{"compound": "Hf2Co", "space_group": "I4/mcm", "system": "(312) surface", "method": "DFT (r2SCAN)", "E_vac − EF [eV]": 3.95}
{"compound": "Zn7Hf6", "space_group": "R-3m, no. 166", "system": "(10-14) facet", "method": "DFT (r2SCAN)", "E_vac − EF [eV]": 3.88}
{"compound": "IrZr2", "space_group": "I4/mcm, no. 140", "system": "(332) facet", "method": "DFT (r2SCAN)", "E_vac − EF [eV]": 3.84}
{"compound": "NaCl-type thorium mononitride", "system": "(100) facet", "method": "DFT (r2SCAN)", "E_vac − EF [eV]": 2.24, "experiment": "ThN (Fm-3m): work function = 3.1 eV"}
{"compound": "GaNi3Ta2", "space_group": "P6_3/mmc, no. 194", "system": "(10-11) facet", "method": "DFT (r2SCAN)", "E_vac − EF [eV]": 4.05}
{"compound": "Ti10Al3Sb3", "space_group": "Fmm2", "system": "(010) surface", "method": "DFT (r2SCAN)", "E_vac − EF [eV]": 3.72}
{"compound": "Mn3Pd7", "space_group": "C2/m", "system": "(310) surface", "method": "DFT (r2SCAN)", "E_vac − EF [eV]": 4.45}
{"compound": "Mn3AuN", "space_group": "Pm-3m", "system": "(111) surface", "method": "DFT (r2SCAN)", "E_vac − EF [eV]": 4.60}
{"compound": "Ir2Ge3", "space_group": "R-3c", "system": "(11-20) surface", "method": "DFT (r2SCAN)", "E_vac − EF [eV]": 4.65}
{"compound": "Fe8Co", "space_group": "I4/mmm", "system": "(631) surface", "method": "DFT (r2SCAN)", "E_vac − EF [eV]": 4.12}
{"compound": "IrMnO4", "space_group": "Cmmm, no. 65", "system": "(010) facet", "method": "DFT (r2SCAN)", "E_vac − EF [eV]": 6.52}
{"compound": "GaFe6", "space_group": "C2/m, no. 12", "system": "(110) facet", "method": "DFT (r2SCAN)", "E_vac − EF [eV]": 4.29}
{"compound": "HgDy4S2", "space_group": "Cmcm, no. 63", "system": "(130) facet", "method": "DFT (r2SCAN)", "E_vac − EF [eV]": 3.19}
{"compound": "Li6CuGa2", "space_group": "R-3m", "system": "(10-14) surface", "method": "DFT (r2SCAN)", "E_vac − EF [eV]": 2.89}
{"compound": "Al2CoMn", "space_group": "P4/mmm, no. 123", "system": "(102) facet", "method": "DFT (r2SCAN)", "E_vac − EF [eV]": 4.74}
{"compound": "RbMg4Sn3", "space_group": "P4/mmm", "system": "(101) surface", "method": "DFT (r2SCAN)", "E_vac − EF [eV]": 2.98}
{"compound": "Pt6NiTi", "space_group": "P4/mmm, no. 123", "system": "(201) facet", "method": "DFT (r2SCAN)", "E_vac − EF [eV]": 5.26}
{"compound": "MnCo2Ga4", "space_group": "R-3m", "system": "(01-18) surface", "method": "DFT (r2SCAN)", "E_vac − EF [eV]": 4.65}
{"compound": "C49 titanium disilicide", "space_group": "Cmcm, no. 63", "system": "(130) facet", "method": "DFT (r2SCAN)", "E_vac − EF [eV]": 4.35, "experiment": "TiSi2 (Fddd): work function = 4 eV"}
{"compound": "Mo3Ti3B4", "space_group": "Amm2, no. 38", "system": "(010) facet", "method": "DFT (r2SCAN)", "E_vac − EF [eV]": 3.82}
{"compound": "Ta2BC", "space_group": "Cmcm, no. 63", "system": "(111) facet", "method": "DFT (r2SCAN)", "E_vac − EF [eV]": 3.99}
{"compound": "Fe6Ge5", "space_group": "C2/m, no. 12", "system": "(20-1) facet", "method": "DFT (r2SCAN)", "E_vac − EF [eV]": 4.34}
{"compound": "Cu3V2Sb4", "space_group": "P6_3/mmc, no. 194", "system": "(21-30) facet", "method": "DFT (r2SCAN)", "E_vac − EF [eV]": 4.67}
{"compound": "Mn2Fe7", "space_group": "P-3m1", "system": "(11-20) surface", "method": "DFT (r2SCAN)", "E_vac − EF [eV]": 4.55}
{"compound": "CaRh3B2", "space_group": "P6/mmm", "system": "(10-11) surface", "method": "DFT (r2SCAN)", "E_vac − EF [eV]": 3.75}
{"compound": "Au2Pd7Ta3", "space_group": "I4/mmm, no. 139", "system": "(001) facet", "method": "DFT (r2SCAN)", "E_vac − EF [eV]": 3.94}
{"compound": "Al3TaZr4", "space_group": "I4/mcm, no. 140", "system": "(001) facet", "method": "DFT (r2SCAN)", "E_vac − EF [eV]": 3.87}
{"compound": "OsCe3Si", "space_group": "Fmmm, no. 69", "system": "(011) facet", "method": "DFT (r2SCAN)", "E_vac − EF [eV]": 2.57}
{"compound": "Al2Au7Ag", "space_group": "I4/mmm, no. 139", "system": "(112) facet", "method": "DFT (r2SCAN)", "E_vac − EF [eV]": 4.88}
{"compound": "Ti4CO5", "space_group": "C2/m, no. 12", "system": "(11-2) facet", "method": "DFT (r2SCAN)", "E_vac − EF [eV]": 3.50}
{"compound": "Co3Mn2Si", "space_group": "Cmmm, no. 65", "system": "(010) facet", "method": "DFT (r2SCAN)", "E_vac − EF [eV]": 4.72}
{"compound": "Pd3Ge", "space_group": "I4/mcm, no. 140", "system": "(301) facet", "method": "DFT (r2SCAN)", "E_vac − EF [eV]": 4.56}